First-principles data

| Formula | System | Theory | Remark | Result |
|---|---|---|---|---|
| an isolated pair of neutral V and Ag atoms | lowest electronic state found, the interaction energy over the bare nuclei's repulsion | scalar-relativistic r2SCAN | not checked against measurements; r2SCAN's free V atom has a configuration that isn't the lowest in CCSD(T) | screening function Φ(R = 1.5 Å) 0.00132; screening function Φ(R = 1.6 Å) 0.000882; screening function Φ(R = 1.8 Å) 0.000336; screening function Φ(R = 2 Å) 2.95e-05; screening function Φ(R = 2.2 Å) -0.000141; screening function Φ(R = 2.4 Å) -0.000227 |
| isolated neutral P–Ba diatomic system | pair potential normalized to the Coulomb repulsion of the bare nuclei, lowest electronic state obtained | scalar-relativistic r2SCAN | not checked against measurements | screening function Φ(R = 0.6 Å) 0.0437; screening function Φ(R = 0.7 Å) 0.0308; screening function Φ(R = 0.8 Å) 0.0224; screening function Φ(R = 0.9 Å) 0.0171; screening function Φ(R = 1 Å) 0.0133; screening function Φ(R = 1.1 Å) 0.0101 |
| isolated neutral I–Lu diatomic system | pair potential normalized to the Coulomb repulsion of the bare nuclei, lowest electronic state obtained | scalar-relativistic r2SCAN | not checked against measurements | screening function Φ(R = 1.5 Å) 0.00111; screening function Φ(R = 1.6 Å) 0.000799; screening function Φ(R = 1.8 Å) 0.000358; screening function Φ(R = 2 Å) 9.52e-05; screening function Φ(R = 2.2 Å) -5.98e-05; screening function Φ(R = 2.4 Å) -0.000148 |
| isolated neutral Al–Br diatomic system | pair potential normalized to the Coulomb repulsion of the bare nuclei, lowest electronic state obtained | scalar-relativistic r2SCAN | not checked against measurements | screening function Φ(R = 0.2 Å) 0.264; screening function Φ(R = 0.25 Å) 0.207; screening function Φ(R = 0.3 Å) 0.162; screening function Φ(R = 0.35 Å) 0.128; screening function Φ(R = 0.4 Å) 0.104; screening function Φ(R = 0.45 Å) 0.0855 |
| isolated neutral Br–Cs diatomic system | pair potential normalized to the Coulomb repulsion of the bare nuclei, lowest electronic state obtained | scalar-relativistic r2SCAN | not checked against measurements | screening function Φ(R = 0.3 Å) 0.121; screening function Φ(R = 0.35 Å) 0.0960; screening function Φ(R = 0.4 Å) 0.0756; screening function Φ(R = 0.45 Å) 0.0603; screening function Φ(R = 0.5 Å) 0.0492; screening function Φ(R = 0.6 Å) 0.0342 |
| an isolated pair of neutral Cu and Se atoms | lowest electronic state found, the interaction energy over the bare nuclei's repulsion | scalar-relativistic r2SCAN | not checked against measurements | screening function Φ(R = 0.25 Å) 0.177; screening function Φ(R = 0.3 Å) 0.140; screening function Φ(R = 0.35 Å) 0.108; screening function Φ(R = 0.4 Å) 0.0845; screening function Φ(R = 0.45 Å) 0.0676; screening function Φ(R = 0.5 Å) 0.0550 |
| isolated neutral He–B diatomic system | pair potential normalized to the Coulomb repulsion of the bare nuclei, lowest electronic state obtained | scalar-relativistic r2SCAN | not checked against measurements | screening function Φ(R = 0.25 Å) 0.376; screening function Φ(R = 0.3 Å) 0.318; screening function Φ(R = 0.35 Å) 0.266; screening function Φ(R = 0.4 Å) 0.220; screening function Φ(R = 0.45 Å) 0.181; screening function Φ(R = 0.5 Å) 0.148 |
| isolated neutral Ca–Au diatomic system | pair potential normalized to the Coulomb repulsion of the bare nuclei, lowest electronic state obtained | scalar-relativistic r2SCAN | not checked against measurements | screening function Φ(R = 0.7 Å) 0.0214; screening function Φ(R = 0.8 Å) 0.0144; screening function Φ(R = 0.9 Å) 0.00985; screening function Φ(R = 1 Å) 0.00685; screening function Φ(R = 1.1 Å) 0.00481; screening function Φ(R = 1.2 Å) 0.00337 |
| isolated neutral O–Pb diatomic system | pair potential normalized to the Coulomb repulsion of the bare nuclei, lowest electronic state obtained | scalar-relativistic r2SCAN | not checked against measurements | screening function Φ(R = 0.2 Å) 0.218; screening function Φ(R = 0.25 Å) 0.169; screening function Φ(R = 0.3 Å) 0.132; screening function Φ(R = 0.35 Å) 0.104; screening function Φ(R = 0.4 Å) 0.0832; screening function Φ(R = 0.45 Å) 0.0676 |
| isolated neutral Co–Kr diatomic system | pair potential normalized to the Coulomb repulsion of the bare nuclei, lowest electronic state obtained | scalar-relativistic r2SCAN | not checked against measurements; r2SCAN's free Co atom has a configuration that isn't the lowest in CCSD(T) | screening function Φ(R = 2.6 Å) 6.46e-06; screening function Φ(R = 2.8 Å) -2.25e-06 |
| Cu–Cu pair (neutral atoms, isolated) | pair potential normalized to the Coulomb repulsion of the bare nuclei, lowest electronic state obtained | scalar-relativistic r2SCAN | not checked against measurements | screening function Φ(R = 0.6 Å) 0.0340; screening function Φ(R = 0.7 Å) 0.0235; screening function Φ(R = 0.8 Å) 0.0161; screening function Φ(R = 0.9 Å) 0.0108; screening function Φ(R = 1 Å) 0.00723; screening function Φ(R = 1.1 Å) 0.00484 |
| isolated neutral Ca–Tc diatomic system | pair potential normalized to the Coulomb repulsion of the bare nuclei, lowest electronic state obtained | scalar-relativistic r2SCAN | not checked against measurements | screening function Φ(R = 0.25 Å) 0.183; screening function Φ(R = 0.3 Å) 0.146; screening function Φ(R = 0.35 Å) 0.116; screening function Φ(R = 0.4 Å) 0.0922; screening function Φ(R = 0.45 Å) 0.0744; screening function Φ(R = 0.5 Å) 0.0609 |
| an isolated pair of neutral O and Kr atoms | lowest electronic state found, the interaction energy over the bare nuclei's repulsion | scalar-relativistic r2SCAN | not checked against measurements | screening function Φ(R = 0.15 Å) 0.348; screening function Φ(R = 0.2 Å) 0.269; screening function Φ(R = 0.25 Å) 0.217; screening function Φ(R = 0.3 Å) 0.172; screening function Φ(R = 0.35 Å) 0.137; screening function Φ(R = 0.4 Å) 0.110 |
| isolated neutral Si–Hf diatomic system | pair potential normalized to the Coulomb repulsion of the bare nuclei, lowest electronic state obtained | scalar-relativistic r2SCAN | not checked against measurements; lacks spin-orbit coupling, which matters here | screening function Φ(R = 0.9 Å) 0.0113; screening function Φ(R = 1 Å) 0.00806; screening function Φ(R = 1.1 Å) 0.00565; screening function Φ(R = 1.2 Å) 0.00392; screening function Φ(R = 1.3 Å) 0.00270; screening function Φ(R = 1.4 Å) 0.00185 |
| an isolated pair of neutral Na and Au atoms | lowest electronic state found, the interaction energy over the bare nuclei's repulsion | scalar-relativistic r2SCAN | not checked against measurements | screening function Φ(R = 0.6 Å) 0.0347; screening function Φ(R = 0.7 Å) 0.0238; screening function Φ(R = 0.8 Å) 0.0167; screening function Φ(R = 0.9 Å) 0.0118; screening function Φ(R = 1 Å) 0.00844; screening function Φ(R = 1.1 Å) 0.00600 |
| isolated neutral Sc–Ir diatomic system | pair potential normalized to the Coulomb repulsion of the bare nuclei, lowest electronic state obtained | scalar-relativistic r2SCAN | not checked against measurements; lacks spin-orbit coupling, which matters here | screening function Φ(R = 1.6 Å) -4.98e-05; screening function Φ(R = 1.8 Å) -0.000376 |
| isolated neutral Mg–Ru diatomic system | pair potential normalized to the Coulomb repulsion of the bare nuclei, lowest electronic state obtained | scalar-relativistic r2SCAN | not checked against measurements | screening function Φ(R = 1.8 Å) 0.000493; screening function Φ(R = 2 Å) 6.06e-05; screening function Φ(R = 2.2 Å) -0.000139; screening function Φ(R = 2.4 Å) -0.000293 |
| an isolated pair of neutral Ne and Kr atoms | lowest electronic state found, the interaction energy over the bare nuclei's repulsion | scalar-relativistic r2SCAN | this method missed its lab check on noble gases' repulsion below 80 eV | screening function Φ(R = 1.6 Å) 0.00277; screening function Φ(R = 1.8 Å) 0.00156; screening function Φ(R = 2 Å) 0.000839; screening function Φ(R = 2.2 Å) 0.000432; screening function Φ(R = 2.4 Å) 0.000212; screening function Φ(R = 2.6 Å) 9.78e-05 |
| an isolated pair of neutral Be and Zn atoms | lowest electronic state found, the interaction energy over the bare nuclei's repulsion | scalar-relativistic r2SCAN | not checked against measurements | screening function Φ(R = 0.1 Å) 0.493; screening function Φ(R = 0.125 Å) 0.429; screening function Φ(R = 0.15 Å) 0.374; screening function Φ(R = 0.2 Å) 0.285; screening function Φ(R = 0.25 Å) 0.218; screening function Φ(R = 0.3 Å) 0.171 |
| isolated neutral Al–Ar diatomic system | pair potential normalized to the Coulomb repulsion of the bare nuclei, lowest electronic state obtained | scalar-relativistic r2SCAN | not checked against measurements | screening function Φ(R = 0.9 Å) 0.0285; screening function Φ(R = 1 Å) 0.0224; screening function Φ(R = 1.1 Å) 0.0170; screening function Φ(R = 1.2 Å) 0.0126; screening function Φ(R = 1.3 Å) 0.00922; screening function Φ(R = 1.4 Å) 0.00670 |
| an isolated pair of neutral Be and Cl atoms | lowest electronic state found, the interaction energy over the bare nuclei's repulsion | scalar-relativistic r2SCAN | not checked against measurements | screening function Φ(R = 1.3 Å) 0.00151; screening function Φ(R = 1.4 Å) -0.00216; screening function Φ(R = 1.5 Å) -0.00474 |
| an isolated pair of neutral Ni and La atoms | lowest electronic state found, the interaction energy over the bare nuclei's repulsion | scalar-relativistic r2SCAN | not checked against measurements | screening function Φ(R = 0.3 Å) 0.123; screening function Φ(R = 0.35 Å) 0.0967; screening function Φ(R = 0.4 Å) 0.0772; screening function Φ(R = 0.45 Å) 0.0609; screening function Φ(R = 0.5 Å) 0.0482; screening function Φ(R = 0.6 Å) 0.0316 |
| isolated neutral Br–Xe diatomic system | pair potential normalized to the Coulomb repulsion of the bare nuclei, lowest electronic state obtained | scalar-relativistic r2SCAN | not checked against measurements | screening function Φ(R = 2.2 Å) 0.000248; screening function Φ(R = 2.4 Å) 0.000111; screening function Φ(R = 2.6 Å) 3.88e-05; screening function Φ(R = 2.8 Å) 3.36e-06; screening function Φ(R = 3 Å) -1.15e-05 |
| isolated neutral Cl–Ga diatomic system | pair potential normalized to the Coulomb repulsion of the bare nuclei, lowest electronic state obtained | scalar-relativistic r2SCAN | not checked against measurements | screening function Φ(R = 0.2 Å) 0.261; screening function Φ(R = 0.25 Å) 0.202; screening function Φ(R = 0.3 Å) 0.156; screening function Φ(R = 0.35 Å) 0.123; screening function Φ(R = 0.4 Å) 0.0992; screening function Φ(R = 0.45 Å) 0.0817 |
| isolated neutral V–Xe diatomic system | pair potential normalized to the Coulomb repulsion of the bare nuclei, lowest electronic state obtained | scalar-relativistic r2SCAN | not checked against measurements; r2SCAN's free V atom has a configuration that isn't the lowest in CCSD(T) | screening function Φ(R = 1.6 Å) 0.00166; screening function Φ(R = 1.8 Å) 0.000878; screening function Φ(R = 2 Å) 0.000443; screening function Φ(R = 2.2 Å) 0.000210; screening function Φ(R = 2.4 Å) 9.1e-05; screening function Φ(R = 2.6 Å) 3.39e-05 |
| an isolated pair of neutral Sc and Tc atoms | lowest electronic state found, the interaction energy over the bare nuclei's repulsion | scalar-relativistic r2SCAN | not checked against measurements | screening function Φ(R = 0.6 Å) 0.0410; screening function Φ(R = 0.7 Å) 0.0281; screening function Φ(R = 0.8 Å) 0.0185 |
| an isolated pair of neutral Ar and K atoms | lowest electronic state found, the interaction energy over the bare nuclei's repulsion | scalar-relativistic r2SCAN | not checked against measurements | screening function Φ(R = 1 Å) 0.0194; screening function Φ(R = 1.1 Å) 0.0150; screening function Φ(R = 1.2 Å) 0.0120; screening function Φ(R = 1.3 Å) 0.00975; screening function Φ(R = 1.4 Å) 0.00774; screening function Φ(R = 1.5 Å) 0.00610 |
| isolated neutral Kr–In diatomic system | pair potential normalized to the Coulomb repulsion of the bare nuclei, lowest electronic state obtained | scalar-relativistic r2SCAN | not checked against measurements | screening function Φ(R = 2.2 Å) 0.000236; screening function Φ(R = 2.4 Å) 0.000128; screening function Φ(R = 2.6 Å) 6.74e-05; screening function Φ(R = 2.8 Å) 3.3e-05; screening function Φ(R = 3 Å) 1.4e-05; screening function Φ(R = 3.25 Å) 2.36e-06 |
| isolated neutral Rb–Sn diatomic system | pair potential normalized to the Coulomb repulsion of the bare nuclei, lowest electronic state obtained | scalar-relativistic r2SCAN | not checked against measurements | screening function Φ(R = 0.3 Å) 0.123; screening function Φ(R = 0.35 Å) 0.0980; screening function Φ(R = 0.4 Å) 0.0784; screening function Φ(R = 0.45 Å) 0.0623; screening function Φ(R = 0.5 Å) 0.0506; screening function Φ(R = 0.6 Å) 0.0349 |
| isolated neutral Br–Cd diatomic system | pair potential normalized to the Coulomb repulsion of the bare nuclei, lowest electronic state obtained | scalar-relativistic r2SCAN | not checked against measurements | screening function Φ(R = 0.7 Å) 0.0239; screening function Φ(R = 0.8 Å) 0.0168; screening function Φ(R = 0.9 Å) 0.0115; screening function Φ(R = 1 Å) 0.00791; screening function Φ(R = 1.1 Å) 0.00547; screening function Φ(R = 1.2 Å) 0.00383 |
| isolated neutral Cl–Ca diatomic system | pair potential normalized to the Coulomb repulsion of the bare nuclei, lowest electronic state obtained | scalar-relativistic r2SCAN | not checked against measurements | screening function Φ(R = 0.45 Å) 0.0964; screening function Φ(R = 0.5 Å) 0.0809; screening function Φ(R = 0.6 Å) 0.0593; screening function Φ(R = 0.7 Å) 0.0452; screening function Φ(R = 0.8 Å) 0.0335; screening function Φ(R = 0.9 Å) 0.0239 |
| isolated neutral Ti–Hg diatomic system | pair potential normalized to the Coulomb repulsion of the bare nuclei, lowest electronic state obtained | scalar-relativistic r2SCAN | not checked against measurements | screening function Φ(R = 0.7 Å) 0.0204; screening function Φ(R = 0.8 Å) 0.0138; screening function Φ(R = 0.9 Å) 0.00953 |